Formula & Space group & Functional & Result \\
\hline
Cs$_{2}$Pd$_{2}$RhS$_{4}$ & Fmmm & r²SCAN+rVV10 & mean atoms-in-molecules (AIM) charge on Cs 0.81 e; mean atoms-in-molecules (AIM) charge on Pd 0.28 e; mean atoms-in-molecules (AIM) charge on Rh 0.36 e; mean atoms-in-molecules (AIM) charge on S -0.63 e \\
Sr$_{3}$Mn$_{2}$N$_{4}$ & Pnna & DFT (r2SCAN) & mean atoms-in-molecules (AIM) charge on Sr 1.42 e; mean atoms-in-molecules (AIM) charge on Mn 1.18 e; mean atoms-in-molecules (AIM) charge on N -1.65 e \\
C$_{15}$H$_{12}$N$_{4}$O$_{4}$ & P-1 & r²SCAN+rVV10 & mean atoms-in-molecules (AIM) charge on C 0.52 e; mean atoms-in-molecules (AIM) charge on H 0.22 e; mean atoms-in-molecules (AIM) charge on O -1.25 e; mean atoms-in-molecules (AIM) charge on N -1.34 e \\
Sb(SO$_{4}$)(OH)·H$_{2}$O & P2$_{1}$/c & r²SCAN+rVV10 & mean atoms-in-molecules (AIM) charge on Sb 2.15 e; mean atoms-in-molecules (AIM) charge on H 0.65 e; mean atoms-in-molecules (AIM) charge on S 4.05 e; mean atoms-in-molecules (AIM) charge on O -1.36 e \\
Ho$_{5}$PdSb$_{2}$ & Pnma & r²SCAN+rVV10 & mean atoms-in-molecules (AIM) charge on Ho 1.27 e; mean atoms-in-molecules (AIM) charge on Pd -2.48 e; mean atoms-in-molecules (AIM) charge on Sb -1.94 e \\
Rb$_{3}$Ce(AsO$_{4}$)$_{2}$ & P-3m1 & r²SCAN+U & mean atoms-in-molecules (AIM) charge on Rb 0.87 e; mean atoms-in-molecules (AIM) charge on Ce 2.23 e; mean atoms-in-molecules (AIM) charge on As 2.79 e; mean atoms-in-molecules (AIM) charge on O -1.30 e \\
Gd3YO6 & Cmc21 & DFT (r2SCAN) & mean atoms-in-molecules (AIM) charge on Gd 2.13 e; mean atoms-in-molecules (AIM) charge on Y 2.13 e; mean atoms-in-molecules (AIM) charge on O -1.42 e \\
Cs$_{3}$CrCl$_{7}$ & P2$_{1}$/c & r²SCAN+U+rVV10 & mean atoms-in-molecules (AIM) charge on Cs 0.88 e; mean atoms-in-molecules (AIM) charge on Cr 1.75 e; mean atoms-in-molecules (AIM) charge on Cl -0.63 e \\
SmBO3 & P-1 & DFT (r2SCAN) & mean atoms-in-molecules (AIM) charge on Sm 2.28 e; mean atoms-in-molecules (AIM) charge on B 2.41 e; mean atoms-in-molecules (AIM) charge on O -1.56 e \\
Sr$_{8}$AsN$_{4}$ & C2/m & r²SCAN+rVV10 & mean atoms-in-molecules (AIM) charge on Sr 1.29 e; mean atoms-in-molecules (AIM) charge on As -2.29 e; mean atoms-in-molecules (AIM) charge on N -2.01 e \\
LiMnF$_{5}$ & Pmmn & r²SCAN+U & mean atoms-in-molecules (AIM) charge on Li 0.93 e; mean atoms-in-molecules (AIM) charge on Mn 2.32 e; mean atoms-in-molecules (AIM) charge on F -0.65 e \\
La$_{3}$Ag$_{2}$Ga$_{7}$ & R-3m & DFT (r2SCAN) & mean atoms-in-molecules (AIM) charge on La 1.28 e; mean atoms-in-molecules (AIM) charge on Ag -0.53 e; mean atoms-in-molecules (AIM) charge on Ga -0.40 e \\
Cs$_{2}$SnTe$_{3}$ & P-1 & r²SCAN+rVV10 & mean atoms-in-molecules (AIM) charge on Cs 0.78 e; mean atoms-in-molecules (AIM) charge on Sn 0.80 e; mean atoms-in-molecules (AIM) charge on Te -0.79 e \\
AgScP$_{2}$O$_{7}$ & P2$_{1}$/c & DFT (r2SCAN) & mean atoms-in-molecules (AIM) charge on Ag 0.76 e; mean atoms-in-molecules (AIM) charge on Sc 2.22 e; mean atoms-in-molecules (AIM) charge on P 3.89 e; mean atoms-in-molecules (AIM) charge on O -1.54 e \\
Fe$_{2}$Pd$_{8}$Au & C2/m & DFT (r2SCAN) & mean atoms-in-molecules (AIM) charge on Fe 0.84 e; mean atoms-in-molecules (AIM) charge on Pd -0.18 e; mean atoms-in-molecules (AIM) charge on Au -0.21 e \\
ordered Rb$_{1.5}$Li$_{0.5}$TlI$_{3}$ & C2/m & r²SCAN+rVV10 & mean atoms-in-molecules (AIM) charge on Rb 0.81 e; mean atoms-in-molecules (AIM) charge on Li 0.93 e; mean atoms-in-molecules (AIM) charge on Tl 0.58 e; mean atoms-in-molecules (AIM) charge on I -0.76 e \\